First-principles data

| Formula | Space group | System | Method | Remark | Result |
|---|---|---|---|---|---|
| zinc blende InP | No. 216 | complex formed by a carbon substitutional on phosphorus and an interstitial hydrogen atom, ground-state structure at each charge state q | DD-r²SCAN | - | lowest principal value of the elastic dipole (positive if it expands the crystal) (charge 0) -4.9 eV; middle principal value of the elastic dipole (positive if it expands the crystal) (charge 0) -4.9 eV; highest principal value of the elastic dipole (positive if it expands the crystal) (charge 0) -0.1 eV |
| w-AlN | - | complex formed by a hafnium substitutional on aluminum and a hafnium substitutional on aluminum, ground-state structure at each charge state q | HSE | not checked against measurements | lowest principal value of the elastic dipole (positive if it expands the crystal) (charge +1, Fermi level at the valence band top) 20.3 eV; middle principal value of the elastic dipole (positive if it expands the crystal) (charge +1, Fermi level at the valence band top) 23.1 eV; highest principal value of the elastic dipole (positive if it expands the crystal) (charge +1, Fermi level at the valence band top) 24.7 eV |
| monoclinic HfO2 | - | complex formed by a tin substitutional on hafnium and a tantalum substitutional on hafnium, ground-state structure at each charge state q | HSE | not checked against measurements | lowest principal value of the elastic dipole (positive if it expands the crystal) (charge -1, Fermi level at the valence band top) 9.4 eV; middle principal value of the elastic dipole (positive if it expands the crystal) (charge -1, Fermi level at the valence band top) 13.2 eV; highest principal value of the elastic dipole (positive if it expands the crystal) (charge -1, Fermi level at the valence band top) 16.1 eV |
| diamond-cubic Ge | - | complex formed by a substitutional nitrogen dopant and a substitutional silicon dopant, ground-state structure at each charge state q | HSE | - | lowest principal value of the elastic dipole (positive if it expands the crystal) (charge 0) -16.0 eV; middle principal value of the elastic dipole (positive if it expands the crystal) (charge 0) -15.2 eV; highest principal value of the elastic dipole (positive if it expands the crystal) (charge 0) 0.0 eV |
| diamond (C) | - | substitutional palladium dopant, ground-state structure at each charge state q | DD-r²SCAN | the spin is unsure | lowest principal value of the elastic dipole (positive if it expands the crystal) (charge 0) 27.3 eV; middle principal value of the elastic dipole (positive if it expands the crystal) (charge 0) 42.6 eV; highest principal value of the elastic dipole (positive if it expands the crystal) (charge 0) 42.6 eV |
| 4H-SiC | - | complex formed by a titanium substitutional on silicon and a carbon monovacancy, ground-state structure at each charge state q | DD-r²SCAN | not checked against measurements | lowest principal value of the elastic dipole (positive if it expands the crystal) (charge +2, Fermi level at the valence band top) -7.6 eV; middle principal value of the elastic dipole (positive if it expands the crystal) (charge +2, Fermi level at the valence band top) 4.3 eV; highest principal value of the elastic dipole (positive if it expands the crystal) (charge +2, Fermi level at the valence band top) 10.6 eV |
| wurtzite BeO | - | complex formed by a fluorine substitutional on oxygen and a beryllium monovacancy, ground-state structure at each charge state q | HSE | not checked against measurements | lowest principal value of the elastic dipole (positive if it expands the crystal) (charge 0) 1.8 eV; middle principal value of the elastic dipole (positive if it expands the crystal) (charge 0) 5.0 eV; highest principal value of the elastic dipole (positive if it expands the crystal) (charge 0) 5.5 eV |
| rhombohedral AlLaO3 | - | complex formed by a calcium substitutional on lanthanum and a nitrogen substitutional on oxygen, ground-state structure at each charge state q | r²SCAN | rough, as the host's stress is far from linear; depends on the cell's size; not checked against measurements | lowest principal value of the elastic dipole (positive if it expands the crystal) (charge +4, Fermi level at the valence band top) 0.9 eV; middle principal value of the elastic dipole (positive if it expands the crystal) (charge +4, Fermi level at the valence band top) 17.5 eV; highest principal value of the elastic dipole (positive if it expands the crystal) (charge +4, Fermi level at the valence band top) 29.9 eV |
| monoclinic ZrO2 | - | complex formed by a carbon substitutional on oxygen and an yttrium substitutional on zirconium, ground-state structure at each charge state q | HSE | the supercell may bias an open shell's anisotropy; not checked against measurements | lowest principal value of the elastic dipole (positive if it expands the crystal) (charge +2, Fermi level at the valence band top) 0.1 eV; middle principal value of the elastic dipole (positive if it expands the crystal) (charge +2, Fermi level at the valence band top) 10.3 eV; highest principal value of the elastic dipole (positive if it expands the crystal) (charge +2, Fermi level at the valence band top) 12.2 eV |
| α-quartz SiO2 | No. 154 | complex formed by a tin substitutional on silicon and an interstitial fluorine atom, ground-state structure at each charge state q | r²SCAN | not checked against measurements | lowest principal value of the elastic dipole (positive if it expands the crystal) (charge -1, Fermi level at the valence band top) 3.6 eV; middle principal value of the elastic dipole (positive if it expands the crystal) (charge -1, Fermi level at the valence band top) 7.4 eV; highest principal value of the elastic dipole (positive if it expands the crystal) (charge -1, Fermi level at the valence band top) 14.0 eV |
| β-Ga2O3 | C2/m | F on O's site next to Fe on Ga's site, in its lowest form at each charge | HSE | the supercell may bias an open shell's anisotropy; not checked against measurements | lowest principal value of the elastic dipole (positive if it expands the crystal) (charge 0) 5.0 eV; middle principal value of the elastic dipole (positive if it expands the crystal) (charge 0) 6.1 eV; highest principal value of the elastic dipole (positive if it expands the crystal) (charge 0) 8.5 eV |